At the GGA-PBEsol level, a neutral Ta-on-Si antisite (Ta_Si) (next to 5 Si, 2 Ta and 3 W) in tantalum tungsten silicide TaWSi4 [Cmmm, no. 65] (pure-element reservoirs, 36-atom supercell) shows a defect formation energy of 2.36 eV.
According to r2SCAN+D3(BJ), a neutral H interstitial in CdHfO3 [Cm] (30-atom cell, from the pure elements) (remark: doubtful: it includes the strain energy of another functional's geometry) has a defect formation energy of 1.48 eV.
According to GGA-PBEsol, a neutral Y-on-Sc antisite (Y_Sc) in yttrium orthoscandate [R3c, no. 161] (pure-element reservoirs, 30-atom supercell) has a defect formation energy of 0.35 eV.
According to PET-OMat-S (machine-learned potential), a neutral C vacancy (site 3 of 4) in Zr2Ta5C7 [P-1] (28-atom cell, from the pure elements) has a defect formation energy of 0.53 eV.
At the AM05 level, a neutral Sb-on-S antisite (Sb_S) in Tl3SbS3 [R3m, no. 160] (pure-element reservoirs, 28-atom supercell) (remark: doubtful: it includes the strain energy of another functional's geometry) shows a defect formation energy of 1.82 eV.
At the rSCAN level, a neutral Na interstitial in NaS [P31m] (36-atom cell, S-rich) (remark: doubtful: it includes the strain energy of another functional's geometry) shows a defect formation energy of 2.00 eV.
At the MACE-MPA-0 (machine-learned potential) level, a neutral vacancy on the Sn sublattice (V_Sn) (next to 1 Ge and 3 Sn) in Sn2GeSi [P3m1, no. 156] (pure-element reservoirs, 32-atom supercell) shows a defect formation energy of 0.38 eV.
According to revPBE, a neutral Al-on-In antisite (Al_In) (site 1 of 2) in indium gallium aluminum arsenide In2Ga2AlAs5 [R3m, no. 160] (pure-element reservoirs, 40-atom supercell) (remark: doubtful: it includes the strain energy of another functional's geometry) has a defect formation energy of -0.76 eV.
At the PET-OMat-S (machine-learned potential) level, a neutral interstitial C atom (C_i) in Pt-Cd compound Pt3Cd [Pm-3m, no. 221] (platinum-rich, 32 atoms/cell) shows a defect formation energy of 0.58 eV.
At the GGA-PBE level, a neutral Sc vacancy in ScAlN2 [C2/m] (under +1% of biaxial strain in the (11-20) plane ({110} on the underlying cubic axes), 36-atom cell, from the pure elements) shows a defect formation energy of 8.22 eV.
According to GGA-PBEsol, a neutral vacancy on the Si sublattice (V_Si) (site 2 of 6) in tin silicide Sn2Si3 [R3m, no. 160] (silicon-rich, 30 atoms/cell) has a defect formation energy of 1.68 eV.
According to PET-OMat-S (machine-learned potential), a neutral N-on-C antisite (N_C) in CrMo3C2N2 [P-6m2, no. 187] (pure-element reservoirs, 32-atom supercell) has a defect formation energy of -0.96 eV.
At the SevenNet-l3i5 (machine-learned potential) level, a neutral Se interstitial in Al4Se3S [P3m1] (32-atom cell, from the pure elements) (remark: doubtful: it includes the strain energy of another functional's geometry) shows a defect formation energy of 0.38 eV.
At the GGA-PBEsol level, the neutral As self-interstitial (As_i) in gallium monoarsenide [I-4m2, no. 119] (biaxially strained by -3% in the (001) plane, supercell of 32 atoms, arsenic-rich) shows a defect formation energy of 3.72 eV.
According to vdW-DF, a neutral vacancy on the Ga sublattice (V_Ga) (site 2 of 2) in silver copper gallium selenide AgCuGa2Se4 [I-4, no. 82] (pure-element reservoirs, 32-atom supercell) (remark: doubtful: it includes the strain energy of another functional's geometry) has a defect formation energy of 1.72 eV.
At the PET-OMat-S (machine-learned potential) level, the neutral Y self-interstitial (Y_i) in Ge2Y2Te5 [P-3m1, no. 164] (pure-element reservoirs, 36-atom supercell) (remark: doubtful: it includes the strain energy of another functional's geometry) shows a defect formation energy of -1.87 eV.
According to GGA-PBEsol, a neutral vacancy on the Ti sublattice (v_Ti) (next to 6 N) in Ti2VCN2 [P3m1, no. 156] (pure-element reservoirs, 24-atom supercell) has a defect formation energy of 3.94 eV.
According to PET-OMat-S+D3(BJ) (machine-learned potential), a neutral vacancy on the Ga sublattice (V_Ga) (next to 1 Ga and 3 Se) in InGa3TeSe3 [P3m1, no. 156] (-0.75% biaxial strain in the (0001) plane of the ordered structure, 32-atom supercell, referenced to the pure elements) has a defect formation energy of 1.40 eV.
At the GGA-PBEsol level, a neutral vacancy on the Ti sublattice (V_Ti) in titanium palladium germanide TiPdGe [P31m, no. 157] (pure-element reservoirs, 27-atom supercell) (remark: doubtful: it includes the strain energy of another functional's geometry) shows a defect formation energy of 2.60 eV.
According to PBE+D3(BJ), a neutral Si-on-Ge antisite (Si_Ge) (4-fold site) in Ge5SiN8 [F-43m, no. 216] (pure-element reservoirs, 28-atom supercell) (remark: doubtful: it includes the strain energy of another functional's geometry) has a defect formation energy of -1.95 eV.
At the RPBE level, a neutral interstitial C atom (C_i) in cobalt ditelluride [Pnnm, no. 58] (tellurium-rich, 24 atoms/cell) (remark: doubtful: it includes the strain energy of another functional's geometry) shows a defect formation energy of 4.67 eV.
According to optB86b-vdW, a neutral interstitial H atom (H_i) in B20 ruthenium monosilicide (silicon-rich, 32 atoms/cell) (remark: doubtful: it includes the strain energy of another functional's geometry) has a defect formation energy of 0.91 eV.
At the GGA-PBEsol level, a neutral vacancy on the Ag sublattice (V_Ag) (next to 9 Ag and 3 In) in Ag-In compound Ag3In [P-3m1, no. 164] (silver-rich, 36 atoms/cell) shows a defect formation energy of 0.84 eV.
At the rev-vdW-DF2 level, a neutral Mo-on-W antisite (Mo_W) in WMoSe2Te2 [P-6m2, no. 187] (pure-element reservoirs, 24-atom supercell) shows a defect formation energy of -0.43 eV.